{"compound": "gas-phase reaction BiH2 → BiH + H", "method": "PBE0-D3(BJ)", "Bi-H bond length to the leaving ligand in the reactant [angstrom]": 1.788, "total Wiberg-Mayer bond order to the leaving ligand": 0.99, "k_rel (relaxed force constant) of the bond undergoing dissociation [N/m]": 197, "Bader fragment charge of the leaving ligand before dissociation [e]": -0.29, "De (frozen fragment geometries) [kJ/mol]": 246}